Ba2TeF2 [I4/mmm] was studied in r2SCAN+rVV10, where its density equals 5.54 g/cm3, its energy relative to the most stable decomposition products equals -21 meV/atom and its cohesive energy of the solid equals 5.15 eV/atom.
Within r2SCAN+rVV10, the (100) surface plane of cattierite (CoS2) is found to have a work function of 4.8 eV.
Within diffusion Monte Carlo on cohesion (with LDA's fixed nodes, against r2SCAN+rVV10), ordered MgTe0.25Se0.75 [R3m] is found to have a DMC correction to E_coh of -0.10 eV/atom.
Within r2SCAN+U, CuFeRh2O5 [Cmc21] is found to have a largest atom-resolved magnetic moment of 3.81 μB, a net magnetization of 0.00 T and a magnetic energy difference ΔE = E_other − EFM (lowest-energy other order) of -163 meV per magnetic atom.
Within r²SCAN, SrZnTe2 [P212121] is found to have a density of 4.62 g/cm3, an energy relative to the most stable decomposition products of 152 meV/atom and a cohesive energy of the solid of 3.10 eV/atom.
Within r²SCAN, Hf3O4 [Imm2] is found to have a magnetic moment of 0.0 Bohr magnetons per atom.
AgCu2PO4 [P1] was studied in r2SCAN+rVV10, where its density equals 5.90 g/cm3, its energy relative to the most stable decomposition products equals 43 meV/atom, its cohesive energy of the solid equals 4.64 eV/atom and its N(EF) equals 0.10 per eV per atom.
In3O4 [P21/c] was studied in r²SCAN, where its V/N equals 14 Å3/atom.
Within revTPSS, YFe2GaGe [I4mm] is found to have a magnetic moment of 0.0 Bohr magnetons per atom.
NaFeAlH6 [F-43m] was studied in r²SCAN, where its density equals 2.46 g/cm3, its energy relative to the most stable decomposition products equals 213 meV/atom and its cohesive energy of the solid equals 2.59 eV/atom.
Within r2SCAN+U, Mg11Mn7Fe2GaRhTiGe7O40 [R3m] is found to have an energy relative to the most stable decomposition products of 28 meV/atom.
Within r²SCAN, Ca2MoCu [Pmma] is found to have a largest atom-resolved magnetic moment of 1.04 μB, a net magnetization of 0.00 T, a magnitude of the spin polarization at the Fermi level of 0.00 % and a magnetic energy difference ΔE = E_other − EFM (lowest-energy other order) of -30 meV per magnetic atom.
Within RPBE against the same mixture relaxed again, HfCo2Bi [Fm-3m] (compare: mixture) is found to have an energy above the competing-phase mixture (RPBE) of 279 meV/atom.
Fe2Ga2VO8 [C2/m] was studied in r2SCAN+U, where its V/N equals 11 Å3/atom.
CoCu2GeAs3 [C2/m] was studied in r2SCAN+rVV10, where its density equals 7.33 g/cm3, its energy relative to the most stable decomposition products equals 102 meV/atom, its cohesive energy of the solid equals 3.86 eV/atom and its N(EF) equals 0.17 per eV per atom.
Ag3CdFe3F14 [R-3m] was studied in r²SCAN (remark: the magnetic order is undecided), where its largest atom-resolved magnetic moment equals 3.99 μB, its net magnetization equals 0.19 T and its magnetic energy difference ΔE = E_other − EFM (lowest-energy other order) equals -75 meV per magnetic atom.